Simulation summary

Task: estimate the SevenNet-l3i5 (machine-learned potential) result for half-Heusler MnNiSb(110) surface (4.1 Å thin film).
Answer: specific surface energy 1.37 J m-2

Q: What does DFT (PBE) give for the (11-20) surface of InAl3N4 (P3m1) (4.8 Å film)?
A: The calculated band-gap energy is 1.18 eV.

Q: What does PBE+D3 give for a neutral P-on-As antisite in Ga3PAsSb (P3m1) (24-atom cell, from the pure elements) (remark: doubtful: it includes the strain energy of another functional's geometry)?
A: The formation energy is -0.12 eV.

Q: What does DFT (PBE) give for neutral antisite iridium on the arsenic sublattice in AsIrNi (P4/nmm) (24-atom supercell, referenced to the pure elements) (remark: doubtful: it includes the strain energy of another functional's geometry)?
A: The formation energy is 2.82 eV.

Q: What does DFT (LDA) give for aluminum-site tin (12-fold site) in Al11La3 (C2/m) (on 1 of 22 sublattice sites)?
A: The N(E) within ~0.4 eV of E_F is 0.384 states/eV per atom.

Q: What does DFT (PBEsol) give for GeSi3(010) surface (Pmc2_1) (film thickness: 6.7 Å, termination: H)?
A: The conduction band minimum below the vacuum level is 3.59 eV.

Task: estimate the DFT (PBEsol) result for MoNb(010) surface (Cmmm) (4.5 Å thin film).
Answer: WF 4.61 eV

Task: estimate the PET-OMat-S+D3(BJ) (machine-learned potential) result for sulfur-site chlorine (site 5 of 6) in Mo4S6SeTe (P3m1) (on 1 of 18 sublattice sites).
Answer: ΔE_sub 0.48 eV

Q: What does DFT (PBEsol) give for In3GaAs2P2 (Amm2)?
A: The mean interatomic distance between arsenic and its 4 nearest neighbouring atoms is 2.576 Å.

Task: estimate the DFT (r2SCAN) result for a neutral vacant silicon site in willemite-II N4Si3 (cell size N_atoms = 28).
Answer: calculated largest gap near E_F 3.248 eV and calculated energy separation between the highest filled and lowest empty states 0.504 eV
Experiment gives undoped N4Si3 (amorphous) a band gap of 5.0 eV (stoichiometric).

Q: What does hybrid DFT (HSE06) give for CaO6SrTi2 (I-42m)?
A: The calculated band-gap energy is 3.65 eV.

Q: What does DFT (LDA) give for a sheet of HfO2S3SeZr (remark: doubtful)?
A: The VBM depth below vacuum is 5.25 eV.